{"compound": "Y₂SnSe₄", "space_group": "C2/m", "method": "HSE06+SOC", "intrinsic σ/τ along the most conductive axis at 600 K [×10¹⁸ per Ω m s]": 8.4e-05, "intrinsic σ/τ along the most conductive axis at 900 K [×10¹⁸ per Ω m s]": 0.0072, "electrical conductivity divided by relaxation time (undoped, second-best conducting axis, 600 K) [×10¹⁸ per Ω m s]": 5.7e-05, "electrical conductivity divided by relaxation time (undoped, second-best conducting axis, 900 K) [×10¹⁸ per Ω m s]": 0.0052, "smallest principal value of intrinsic σ/τ at 600 K [×10¹⁸ per Ω m s]": 4.4e-05, "smallest principal value of intrinsic σ/τ at 900 K [×10¹⁸ per Ω m s]": 0.0037}
{"compound": "Sr₃SiO", "space_group": "Imma", "method": "HSE06+SOC", "intrinsic a-axis conductivity normalised by the relaxation time τ at room temperature [×10¹⁸ per Ω m s]": 1.4e-05, "intrinsic a-axis conductivity normalised by the relaxation time τ at 600 K [×10¹⁸ per Ω m s]": 0.013, "intrinsic a-axis conductivity normalised by the relaxation time τ at 900 K [×10¹⁸ per Ω m s]": 0.17, "undoped electrical conductivity over relaxation time along the b axis at room temperature [×10¹⁸ per Ω m s]": 1.3e-05, "undoped electrical conductivity over relaxation time along the b axis at 600 K [×10¹⁸ per Ω m s]": 0.013, "undoped electrical conductivity over relaxation time along the b axis at 900 K [×10¹⁸ per Ω m s]": 0.18}
{"compound": "Nb₂Rh₂GaSb", "space_group": "I4̄2d", "method": "HSE06+SOC", "intrinsic a-axis conductivity normalised by the relaxation time τ at 600 K [×10¹⁸ per Ω m s]": 0.0012, "intrinsic a-axis conductivity normalised by the relaxation time τ at 900 K [×10¹⁸ per Ω m s]": 0.042, "conductivity-to-relaxation-time ratio (undoped, c direction, 600 K) [×10¹⁸ per Ω m s]": 0.00054, "conductivity-to-relaxation-time ratio (undoped, c direction, 900 K) [×10¹⁸ per Ω m s]": 0.021}
{"compound": "Ba₃Al₃P₅", "space_group": "R3̄c", "method": "r²SCAN+SOC", "intrinsic a-axis conductivity normalised by the relaxation time τ at 900 K [×10¹⁸ per Ω m s]": 0.00013, "conductivity-to-relaxation-time ratio (undoped, c direction, 900 K) [×10¹⁸ per Ω m s]": 0.00012}
{"compound": "Zn₂SnSiN₄", "space_group": "Pmn2₁", "method": "r²SCAN+SOC", "undoped electrical conductivity over relaxation time at 900 K [×10¹⁸ per Ω m s]": 0.00039}
{"compound": "BaCu4As2", "space_group": "R-3m", "method": "r²SCAN+SOC", "remark": "The undoped crystal's own electrons and holes change the coefficient by 10 μV/K or more up to 10²¹ per cm³ at 300 K, up to 10²¹ at 600 K and up to 10²¹ at 900 K, and the second set's often at heavier doping and lower temperature too. Those values, of which some even have their sign reversed, hang on the overlap, and on giving electrons and holes the same relaxation time. r2SCAN can close a real gap", "undoped electrical conductivity over relaxation time at room temperature [×10¹⁸ per Ω m s]": 170, "undoped electrical conductivity over relaxation time at 600 K [×10¹⁸ per Ω m s]": 170, "undoped electrical conductivity over relaxation time at 900 K [×10¹⁸ per Ω m s]": 180}
{"compound": "HoPtSb", "space_group": "F4̄3m", "method": "r²SCAN+SOC", "remark": "The undoped crystal's own electrons and holes change the coefficient by 10 μV/K or more up to 10¹⁹ per cm³ at 600 K and up to 10¹⁹ at 900 K, and the second set's often at heavier doping and lower temperature too. Those values hang on the gap, and on giving electrons and holes the same relaxation time. In the DFT code and without spin-orbit coupling, HSE06 gives these bands a gap of 0.74 eV", "undoped electrical conductivity over relaxation time at room temperature [×10¹⁸ per Ω m s]": 0.033, "undoped electrical conductivity over relaxation time at 600 K [×10¹⁸ per Ω m s]": 0.30, "undoped electrical conductivity over relaxation time at 900 K [×10¹⁸ per Ω m s]": 1.1}
{"compound": "TmCuSn", "space_group": "P63/mmc", "method": "r²SCAN+SOC", "remark": "The undoped crystal's own electrons and holes change the coefficient by 10 μV/K or more up to 10²¹ per cm³ at 300 K, up to 10²¹ at 600 K and up to 10²¹ at 900 K, and the second set's often at heavier doping and lower temperature too. Those values, of which some even have their sign reversed, hang on the overlap, and on giving electrons and holes the same relaxation time. r2SCAN can close a real gap. In the DFT code and without spin-orbit coupling, HSE06 gives these bands no gap", "undoped electrical conductivity over relaxation time at room temperature [×10¹⁸ per Ω m s]": 240, "undoped electrical conductivity over relaxation time at 600 K [×10¹⁸ per Ω m s]": 240, "undoped electrical conductivity over relaxation time at 900 K [×10¹⁸ per Ω m s]": 240}
{"compound": "TaS₃ (tantalum trisulfide)", "space_group": "P2₁/m", "method": "r²SCAN+SOC", "remark": "The undoped crystal's own electrons and holes change the coefficient by 10 μV/K or more up to 10¹⁹ per cm³ at 300 K, up to 10²⁰ at 600 K and up to 10²⁰ at 900 K, and the second set's often at heavier doping and lower temperature too. Those values, of which some even have their sign reversed, hang on the gap, and on giving electrons and holes the same relaxation time. r2SCAN usually makes a gap too narrow. HSE06 gives these bands a gap of 0.49 eV", "intrinsic σ/τ along the most conductive axis at room temperature [×10¹⁸ per Ω m s]": 0.20, "intrinsic σ/τ along the most conductive axis at 600 K [×10¹⁸ per Ω m s]": 2.4, "intrinsic σ/τ along the most conductive axis at 900 K [×10¹⁸ per Ω m s]": 6.5, "electrical conductivity divided by relaxation time (undoped, second-best conducting axis, 300 K) [×10¹⁸ per Ω m s]": 0.15, "electrical conductivity divided by relaxation time (undoped, second-best conducting axis, 600 K) [×10¹⁸ per Ω m s]": 1.6, "electrical conductivity divided by relaxation time (undoped, second-best conducting axis, 900 K) [×10¹⁸ per Ω m s]": 3.9}
{"compound": "HgSnS", "space_group": "P2₁/m", "method": "HSE06+SOC", "undoped electrical conductivity over relaxation time at room temperature [×10¹⁸ per Ω m s]": 17, "undoped electrical conductivity over relaxation time at 600 K [×10¹⁸ per Ω m s]": 22, "undoped electrical conductivity over relaxation time at 900 K [×10¹⁸ per Ω m s]": 30}
{"compound": "CsAu₃Se₂", "space_group": "P3̄m1", "method": "r²SCAN+SOC", "undoped electrical conductivity over relaxation time at 900 K [×10¹⁸ per Ω m s]": 9.8e-05}
{"compound": "FeB-type hafnium monosilicide", "method": "HSE06+SOC", "undoped electrical conductivity over relaxation time at room temperature [×10¹⁸ per Ω m s]": 100, "undoped electrical conductivity over relaxation time at 600 K [×10¹⁸ per Ω m s]": 110, "undoped electrical conductivity over relaxation time at 900 K [×10¹⁸ per Ω m s]": 120}